First-principles data

Sr7Si21N32 (Cm, no. 8) was studied in r²SCAN, where its formation energy from the elements equals -1.34 eV per atom. Within r²SCAN, TaIrSrBaO6 (F-43m, no. 216) is found to have a formation energy from the elements of -2.67 eV per atom. RuHf16Mg15N32 (P-4m2, no. 115) was studied in r²SCANh, where its formation energy from the elements equals -1.66 eV per atom. Na2Ni2N (P4/mmm) was studied in r²SCAN, where its formation energy from the elements equals 0.09 eV per atom. Within r²SCAN, GaPd2Li (P4/mmm, no. 123) is found to have a formation energy from the elements of -0.68 eV per atom. Within r²SCAN+rVV10, Cd3TeS2 (P3m1, no. 156) is found to have a formation energy from the elements of -0.66 eV per atom. Ba6VMo5O24 (P-1) was studied in r²SCAN+U, where its formation energy from the elements equals -2.63 eV per atom. H7Si14C14O3 (R-3, no. 148) was studied in r²SCAN, where its formation energy from the elements equals -0.56 eV per atom. Within HSE06+D3, SrBa3Te4 (Pm-3m, no. 221) is found to have a formation energy from the elements of -2.05 eV per atom. Li4ZnTeO6 (C2/c) was studied in HSE, where its formation energy from the elements equals -1.75 eV per atom. La2Pd2S5 (P42/m) was studied in r²SCAN+rVV10, where its formation energy from the elements equals -1.61 eV per atom. Within r²SCAN, CrPmO3 (Pnma, no. 62) is found to have a formation energy from the elements of -3.18 eV per atom. Within r²SCAN, Ni2ZrP2 (I4/mmm, no. 139) is found to have a formation energy from the elements of -0.91 eV per atom. Experiment gives V3Si (Pm-3n) a formation enthalpy of -36.9 kcal/mol (298 K). Within r²SCAN, V3Si (P42/n) (no spin) is found to have a formation energy from the elements of -0.38 eV per atom. Within r²SCAN, Ti23N30 (C2/m) is found to have a formation energy from the elements of -1.66 eV per atom. Within r²SCAN, La8Ru3Si12 (P-6m2) is found to have a formation energy from the elements of -0.79 eV per atom. Within HSE, V2ScAgO7 (P2_1/c, no. 14) is found to have a formation energy from the elements of -2.42 eV per atom. Within r²SCAN, GaTi4O3 (Cm) is found to have a formation energy from the elements of -2.03 eV per atom. ScDyCaO4 (Pnma, no. 62) was studied in r²SCAN, where its formation energy from the elements equals -3.68 eV per atom. Experimentally, GaTe (C2/m) has a formation enthalpy of -78.8 kJ/mol (298 K, calorimetry). Within HSE, monoclinic GaTe (C2/m) is found to have a formation energy from the elements of -0.47 eV per atom. Within r²SCAN, Cu2BaGeSe2S2 (C2, no. 5) is found to have a formation energy from the elements of -0.87 eV per atom. Within r²SCAN, AlRuMgLi (F-43m, no. 216) is found to have a formation energy from the elements of -0.27 eV per atom. BaTi3O7 (C2/m) was studied in r²SCAN, where its formation energy from the elements equals -3.36 eV per atom. Within r²SCAN, Al2Zn2Cu6HfSi2 (Immm, no. 71) is found to have a formation energy from the elements of -0.17 eV per atom.